DFT results

According to MACE-MPA-0 (machine-learned potential), BiCuO₂ [#166] (remark: without LO-TO splitting) has a highest-frequency Γ mode without LO–TO splitting of 331 1/cm.
At the PET-MAD-S 1.6 (machine-learned potential) level, Cs2FCl [R-3m] (remark: without LO-TO splitting) shows a highest-frequency Γ mode without LO–TO splitting of 180 1/cm.